Simulation summary

With PBE0-D3(BJ)//ωB97X-D3(BJ), we obtain for the gas-phase dissociative ionization e⁻ + NMe2Pr → (CH3)2NCH2CH2⁺ (rearranged) + CH3 + 2 e⁻ (parent molecule: N,N-dimethylpropylamine) a thermochemical threshold Eth(0 K) of 8.39 eV.

Calculations on gas-phase negative ion formation via e⁻ + TeHI → TeI⁻ + H with PBE0-D3(BJ)//ωB97X-D3(BJ) (remark: not checked against measurements) yield a thermochemical threshold Eth(0 K) of 0.14 eV.

With ωB97M-V//ωB97X-D3(BJ), we obtain for the gas-phase dissociative electron attachment e⁻ + GeMe3(OtBu) → GeMe2(OtBu)⁻ + CH3 (remark: not checked against measurements) a thermochemical threshold Eth(0 K) of 1.78 eV.

With PBE0-D3(BJ)//ωB97X-D3(BJ), we obtain for the electron-induced fragmentation of gas-phase BF into F⁺, a neutral boron atom and 2 outgoing electrons (remark: not checked against measurements) a thermochemical threshold Eth(0 K) of 25.10 eV.

Calculations on the gas-phase ion-pair formation e⁻ + GeH3Et → GeH3⁻ + C2H5⁺ + e⁻ with ωB97M-V//ωB97X-D3(BJ) (remark: not checked against measurements) yield a thermochemical threshold Eth(0 K) of 9.50 eV.

Calculations on the gas-phase ion-pair formation e⁻ + AlH2(OtBu) → AlH(OtBu)⁺ (rearranged) + H⁻ + e⁻ with PBE0-D3(BJ)//ωB97X-D3(BJ) (remark: not checked against measurements) yield a thermochemical threshold Eth(0 K) of 9.41 eV.

Calculations on the gas-phase dissociative ionization e⁻ + GaBr3(NHMe2) → GaBr3⁺ + HNMe2 + 2 e⁻ with PBE0-D3(BJ)//ωB97X-D3(BJ) (remark: not checked against measurements) yield a thermochemical threshold Eth(0 K) of 11.74 eV.

With r2SCAN-D4//ωB97X-D3(BJ), we obtain for the gas-phase dissociative electron attachment e⁻ + Ru(MeCp)(dmpd) → Ru(dmpd)⁻ + MeCp (dmpd: 2,4-dimethylpentadienyl) (remark: not checked against measurements) a thermochemical threshold Eth(0 K) of 4.45 eV.

With B2GP-PLYP-D3(BJ)//ωB97X-D3(BJ), we obtain for dissociative attachment of a free electron to an isolated GaBr molecule producing Ga and Br⁻ (remark: not checked against measurements) a thermochemical threshold Eth(0 K) of 0.95 eV.

With CCSD(T)//ωB97X-D3(BJ), we obtain for the gas-phase DEA reaction SiF3(SH) + e⁻ → SiF2(SH) + F⁻ (remark: not checked against measurements) a thermochemical threshold Eth(0 K) of 3.59 eV.

With CCSD(T)//ωB97X-D3(BJ), we obtain for the gas-phase ion-pair formation e⁻ + FeOBr2 → FeBr2⁺ + O⁻ + e⁻ (remark: not checked against measurements; some of this molecule's thresholds have a large triples correction) a thermochemical threshold Eth(0 K) of 10.84 eV.

Calculations on the Ga(NH2)2⁻ + NH2 channel of dissociative attachment to Ga(NH2)3 in the gas phase with B2GP-PLYP-D3(BJ)//ωB97X-D3(BJ) (remark: not checked against measurements) yield a thermochemical threshold Eth(0 K) of 2.40 eV.

Calculations on the gas-phase dissociative ionization e⁻ + MoO2Cl(OH) → MoOCl(OH) + O⁺ + 2 e⁻ with r2SCAN-D4//ωB97X-D3(BJ) (remark: not checked against measurements) yield a thermochemical threshold Eth(0 K) of 20.29 eV.

With CCSD(T)//ωB97X-D3(BJ), we obtain for the electron-induced dipolar dissociation of gaseous SiCl2(OH) into Cl⁻ and SiCl(OH)⁺ (remark: not checked against measurements) a thermochemical threshold Eth(0 K) of 8.57 eV.

With ωB97M-V//ωB97X-D3(BJ), we obtain for the gas-phase dissociative ionization e⁻ + OsCp2 → OsCp⁺ + Cp + 2 e⁻ (remark: not checked against measurements) a thermochemical threshold Eth(0 K) of 12.82 eV.

With B2GP-PLYP-D3(BJ)//ωB97X-D3(BJ), we obtain for the gas-phase dissociative ionization e⁻ + AsMe2(iPr) → AsMe(iPr)⁺ + CH3 + 2 e⁻ (remark: not checked against measurements) a thermochemical threshold Eth(0 K) of 10.09 eV.

Calculations on Mo⁻ formation from gaseous Mo(PH3) by electron attachment with loss of neutral PH3 with ωB97M-V//ωB97X-D3(BJ) (remark: not checked against measurements; a species has a lower, rearranged form) yield a thermochemical threshold Eth(0 K) of -0.50 eV.

With B2GP-PLYP-D3(BJ)//ωB97X-D3(BJ), we obtain for the electron-induced dipolar dissociation of gaseous SnCl2(CO) into Cl⁻ and SnCl(CO)⁺ (remark: not checked against measurements) a thermochemical threshold Eth(0 K) of 7.21 eV.

Calculations on the gas-phase dissociative electron attachment e⁻ + GeMe3(CF3) → GeMe2(CF3)⁻ + CH3 with PBE0-D3(BJ)//ωB97X-D3(BJ) (remark: not checked against measurements) yield a thermochemical threshold Eth(0 K) of 1.47 eV.

Calculations on the gas-phase dissociative electron attachment e⁻ + Ni(CO) → Ni⁻ + CO with B2GP-PLYP-D3(BJ)//ωB97X-D3(BJ) (remark: not checked against measurements; the double hybrid and the other functionals disagree) yield a thermochemical threshold Eth(0 K) of 1.81 eV.

Calculations on the gas-phase dissociative electron attachment e⁻ + Hf(CF3)Cl3 → HfCl3 + CF3⁻ with r2SCAN-D4//ωB97X-D3(BJ) (remark: not checked against measurements) yield a thermochemical threshold Eth(0 K) of 1.48 eV.

With ωB97M-V//ωB97X-D3(BJ), we obtain for the gas-phase dissociative electron attachment e⁻ + RuCpEt(CO)2 → RuCpEt(CO)⁻ (rearranged) + CO (remark: not checked against measurements) a thermochemical threshold Eth(0 K) of 0.68 eV.

Calculations on the gas-phase dissociative electron attachment e⁻ + GeCl2Br2 → GeCl2Br + Br⁻ with ωB97M-V//ωB97X-D3(BJ) (remark: not checked against measurements) yield a thermochemical threshold Eth(0 K) of -0.18 eV.

With r2SCAN-D4//ωB97X-D3(BJ), we obtain for the electron-induced dipolar dissociation of gaseous AsFCl into F⁻ and AsCl⁺ (remark: not checked against measurements) a thermochemical threshold Eth(0 K) of 10.16 eV.

Calculations on the gas-phase dissociative electron attachment e⁻ + MoO(OH)2 → Mo(OH)2⁻ + O with ωB97M-V//ωB97X-D3(BJ) (remark: not checked against measurements; a ground state's spin is unsure) yield a thermochemical threshold Eth(0 K) of 5.79 eV.

With PBE0-D3(BJ)//ωB97X-D3(BJ), we obtain for gas-phase negative ion formation via e⁻ + SnOCl2 → SnCl2⁻ + O (remark: not checked against measurements) a thermochemical threshold Eth(0 K) of 0.56 eV.

Calculations on the gas-phase ion-pair formation e⁻ + Ta(NEt)I3 → TaI3⁻ + NEt⁺ (rearranged) + e⁻ with B2GP-PLYP-D3(BJ)//ωB97X-D3(BJ) (remark: not checked against measurements; the double hybrid and the other functionals disagree) yield a thermochemical threshold Eth(0 K) of 11.84 eV.

With CCSD(T)//ωB97X-D3(BJ), we obtain for the ionizing electron–RuF2(CO) collision in the gas phase that yields the RuF2 cation, a neutral CO fragment and 2 free electrons (remark: not checked against measurements) a thermochemical threshold Eth(0 K) of 11.42 eV.

With r2SCAN-D4//ωB97X-D3(BJ), we obtain for the gas-phase dissociative electron attachment e⁻ + MoCl2Br3 → MoCl2Br2 + Br⁻ (remark: not checked against measurements) a thermochemical threshold Eth(0 K) of -1.89 eV.

Calculations on the ScH(OH)⁺ + H + 2e⁻ channel in electron ionization of gaseous ScH2(OH) with CCSD(T)//ωB97X-D3(BJ) (remark: not checked against measurements) yield a thermochemical threshold Eth(0 K) of 9.48 eV.

Calculations on the gas-phase ion-pair formation e⁻ + TiCl(NH2) → TiCl⁺ + NH2⁻ + e⁻ with PBE0-D3(BJ)//ωB97X-D3(BJ) (remark: not checked against measurements) yield a thermochemical threshold Eth(0 K) of 10.44 eV.

Calculations on the gas-phase DEA reaction SnF2Cl2 + e⁻ → SnF2Cl + Cl⁻ with PBE0-D3(BJ)//ωB97X-D3(BJ) (remark: not checked against measurements) yield a thermochemical threshold Eth(0 K) of -0.02 eV.